Calculations on AlRh2Fe (P4/mmm, no. 123) with PET-OMat-S (machine-learned potential) yield a shear modulus (Hill average) of 84.86 GPa, a Young's modulus (Hill average) of 220.8 GPa, an elastic constant C11 of 260.9 GPa, an elastic constant C12 of 137.1 GPa, an elastic constant C13 of 152.2 GPa and an elastic constant C33 of 258.9 GPa.

With SevenNet-0 (machine-learned potential), we obtain for Cu2KCsC4 (P4/mmm, no. 123) a shear modulus (Hill average) of 16.38 GPa, a Young's modulus (Hill average) of 41.17 GPa, an elastic constant C11 of 26.11 GPa, an elastic constant C12 of 11.02 GPa, an elastic constant C13 of -5.60 GPa and an elastic constant C33 of 304.3 GPa.

With rVV10, we obtain for C3H3BrN2O3 (P2_1/m, no. 11) a shear modulus (Hill average) of 6.79 GPa, a Young's modulus (Hill average) of 17.61 GPa and a Poisson's ratio (Hill average) of 0.296.

Calculations on In2Au2CaSr (P-3m1, no. 164) with PET-OMat-S (machine-learned potential) yield a shear modulus (Hill average) of 19.84 GPa, a Young's modulus (Hill average) of 51.65 GPa, an elastic constant C11 of 96.71 GPa, an elastic constant C12 of 52.48 GPa, an elastic constant C13 of 25.84 GPa and an elastic constant C33 of 41.23 GPa.